Within r²SCAN, NH4BePO4 (space group Pna21) is found to have an electron band mass of 0.55 mₑ.
N₆Na₃PaPu₂ (space group C2/m) was studied in r²SCAN, where its electron band mass equals 0.54 mₑ.
Within r²SCAN+rVV10, BrClORb₄ (space group Cmcm) is found to have an electron band mass of 0.44 mₑ.
Within r²SCAN, BiCa₂LaO₆ (space group R3̄) is found to have an electron band mass of 1.00 mₑ.
Within r²SCAN+U, Co₂K₆O₅ (space group P4₂/mnm) is found to have an electron band mass of 0.63 mₑ.
NaBePO₄ (sodium beryllium phosphate) (space group I4̄) was studied in r²SCAN, where its electron band mass equals 0.55 mₑ.
Within r²SCAN+U, Cs₃F₆Mn (space group I4/mmm) is found to have an electron band mass of 3.50 mₑ.
Within r²SCAN, K2SiO3 (space group P21/c) is found to have an electron band mass of 0.52 mₑ.
As measured, CuBr (cubic (Td), F-43m) has an electron mass of 0.25 m_e (single crystal). copper(I) bromide-IV was studied in r²SCAN+rVV10, where its electron band mass equals 0.27 mₑ.
Within r²SCAN+rVV10, AgBaSeTe₂Y (space group C2/m) is found to have an electron band mass of 0.65 mₑ.
Within r²SCAN, CePrO2Te (space group I4mm) is found to have an electron band mass of 2.10 mₑ.
LiRbSe₃Zr (space group P2₁/m) was studied in r²SCAN+rVV10, where its electron band mass equals 0.92 mₑ.
Within r²SCAN, Ba₃MgO₉TiW (space group P6₃mc) is found to have an electron band mass of 1.70 mₑ.
Ca₄H₅N (space group Immm) was studied in r²SCAN, where its electron band mass equals 0.95 mₑ.
Within r²SCAN, F₆FrSe (space group R3̄m) is found to have an electron band mass of 6.80 mₑ.
Cs2Ca3Cl8 (space group C2/m) was studied in r²SCAN+rVV10, where its electron band mass equals 0.53 mₑ.
BiIrS (space group Pca2₁) was studied in r²SCAN, where its electron band mass equals 0.88 mₑ.
Cu₂Mn₃O₂₄P₆Sn (space group P1) was studied in r²SCAN+U, where its electron band mass equals 6.80 mₑ.
F₈KRb₂Sn (space group P2/m) was studied in r²SCAN, where its electron band mass equals 11.00 mₑ.
Cl₇InY₂ (space group Pnma) was studied in r²SCAN+rVV10, where its electron band mass equals 1.70 mₑ.
BiPuRb₂Se₄ (space group P2/m) was studied in r²SCAN+rVV10, where its electron band mass equals 8.60 mₑ.
Within r²SCAN, Br₂CaH₂O₂Sn (space group P3m1) is found to have an electron band mass of 0.49 mₑ.
MgNa₆O₁₆S₄ (space group P2₁/c) was studied in r²SCAN, where its electron band mass equals 0.54 mₑ.
Within r²SCAN+rVV10, C20H20N2O8Zn (space group P-1) is found to have an electron band mass of 4.80 mₑ.
N₆PuSr₃Y₂ (space group C2/m) was studied in r²SCAN, where its electron band mass equals 5.60 mₑ.
Within r²SCAN+rVV10, C₆H₁₆MgO₈ (space group P2₁/c) is found to have an electron band mass of 5.10 mₑ.
CdLiSe₃Tl (space group Cm) was studied in r²SCAN+rVV10, where its electron band mass equals 0.16 mₑ.
AlCr₃ (space group Immm) was studied in r²SCAN, where its electron band mass equals 0.90 mₑ.
Within r²SCAN+rVV10, Br₆Ca₃Cl₂Pb (space group C2/m) is found to have an electron band mass of 0.89 mₑ.
Br₄LiNa₂Tl (space group Cmcm) was studied in r²SCAN+rVV10, where its electron band mass equals 1.20 mₑ.
AuLi₄NaO₄ (space group C2/m) was studied in r²SCAN, where its electron band mass equals 1.20 mₑ.
AmO₉Sb₃ (space group Cmcm) was studied in r²SCAN, where its electron band mass equals 4.20 mₑ.